{"compound": "KSrIrWO6", "space_group": "F-43m", "method": "r2SCAN+U, of the electrons alone, at long wavelengths", "birefringence": 0.000, "n": 2.701}
{"compound": "SnGeS2", "space_group": "Pmc21", "method": "r2SCANh, of the electrons alone, at long wavelengths", "birefringence": 0.166, "n": 3.135}
{"compound": "SrSm2Se4", "space_group": "I-42d", "method": "HSEsol, of the electrons alone, at long wavelengths", "birefringence": 0.039, "n": 2.789}
{"compound": "rutile GeO2", "space_group": "P42/mnm", "method": "B3LYP, of the electrons alone, at long wavelengths", "birefringence": 0.089, "n": 1.984, "experiment": "refractive index 2.05 (tetragonal, rutile); GeO2 (hexagonal, P3121): size of the birefringence 0.04"}
{"compound": "Rb4Hf4Ge3O16", "space_group": "Pba2", "method": "r2SCANh, of the electrons alone, at long wavelengths", "birefringence": 0.017, "n": 1.581}
{"compound": "GeWO4", "space_group": "P-421m", "method": "r2SCANh, of the electrons alone, at long wavelengths", "birefringence": 0.528, "n": 2.526}
{"compound": "AuSi2AsP2", "space_group": "Cmc21", "method": "HSEsol, of the electrons alone, at long wavelengths", "birefringence": 0.105, "n": 3.717}
{"compound": "In2Ti2O7", "space_group": "Fd-3m", "method": "HSE06, of the electrons alone, at long wavelengths", "birefringence": 0.000, "n": 2.318}
{"compound": "BaTi(CN2)F4", "space_group": "C2/m", "method": "r2SCANh, of the electrons alone, at long wavelengths", "birefringence": 1.059, "n": 2.003}
{"compound": "Ba6Sr4Mg2Ga2OsTa2W3O30", "space_group": "Immm", "method": "r2SCAN+U, of the electrons alone, at long wavelengths", "birefringence": 0.190, "n": 2.406}
{"compound": "Ca5Ge4Te9", "space_group": "P-3m1", "method": "r2SCANh, of the electrons alone, at long wavelengths", "birefringence": 0.446, "n": 3.254}
{"compound": "β-CrPO4", "method": "PBEsol+U, of the electrons alone, at long wavelengths", "birefringence": 0.050, "n": 2.028}
{"compound": "CuCrO4", "space_group": "Cmcm", "method": "HSE06, on the structure from r2SCAN+U, of the electrons alone, at long wavelengths", "birefringence": 0.255, "n": 2.090}
{"compound": "LiLuF4", "space_group": "P-42c", "method": "r2SCAN, of the electrons alone, at long wavelengths", "birefringence": 0.031, "n": 1.511, "experiment": "LiLuF4 (I41/a): refractive index 1.46 (single crystal, at 1000 nm, in the basal plane)"}
{"compound": "GaVO4", "space_group": "Pa-3", "method": "r2SCAN, of the electrons alone, at long wavelengths", "birefringence": 0.000, "n": 1.776}
{"compound": "NbV3O10", "space_group": "I4/mmm", "method": "r2SCAN, of the electrons alone, at long wavelengths", "birefringence": 0.253, "n": 2.630}
{"compound": "Fe4B6O13", "space_group": "Cm", "method": "HSE06, on the structure from r2SCAN+U, of the electrons alone, at long wavelengths", "birefringence": 0.072, "n": 1.698}
{"compound": "Pr3HfAs2F7", "space_group": "R3m", "method": "r2SCAN, of the electrons alone, at long wavelengths", "birefringence": 1.096, "n": 2.850}
{"compound": "BiTaO4", "space_group": "Pnna", "method": "r2SCANh, of the electrons alone, at long wavelengths", "birefringence": 0.054, "n": 2.247}
{"compound": "SrCaTa2Nb2O12", "space_group": "P2/c", "method": "r2SCANh, of the electrons alone, at long wavelengths", "birefringence": 0.090, "n": 1.996}
{"compound": "BiAl2S4", "space_group": "P4/nnc", "method": "r2SCAN, of the electrons alone, at long wavelengths", "birefringence": 0.131, "n": 2.391}
{"compound": "BaTa2O6", "space_group": "C2/m", "method": "r2SCANh, of the electrons alone, at long wavelengths", "birefringence": 0.144, "n": 1.879}
{"compound": "cubic GeTe", "method": "HSEsol, of the electrons alone, at long wavelengths", "birefringence": 0.000, "n": 8.647, "experiment": "GeTe (distorted rock-salt, R3m): refractive index 6 (electronic part, low-frequency (long-wavelength) limit)"}
{"compound": "BeTiGeO5", "space_group": "Pnma", "method": "r2SCAN, of the electrons alone, at long wavelengths", "birefringence": 0.397, "n": 2.094}